Computed values

| crystal | case | method | remark | result |
|---|---|---|---|---|
| bare monoclinic HfO2(001) | surface Hf atom (bonded to 6 O, and to N of the adsorbate; 0.6 Å below the adsorbate-free surface's top heavy atom) beside intact adsorbed HfCp(NMe2)3, coverage 0.95 per nm² | PBEsol ΔSCF on r2SCAN+rVV10 geometries | its lab check passed, but had no case like this; the surface is metastable, as it has a lower form; partly dissociated, with a bond stretched by over 18%; its calibration, in a metal, may not carry over; a bond of the surface opens; less sure for a transition metal in a compound | Hf 4f7/2 binding energy (referenced to the vacuum level of the adsorbate-free surface, calibrated to one measured line) 21.57 eV |
| anatase TiO2 with 4 V for Ti and 1 Ti vacancy in 16 formula units | lowest arrangement found, stress-free, space group C2 | r2SCAN+rVV10 | not checked against measurements | effective number of neighbours coordinating vanadium 4.2; largest deviation of V from its ideal lattice site 0.31 Å; largest deviation of O from its ideal lattice site 0.38 Å |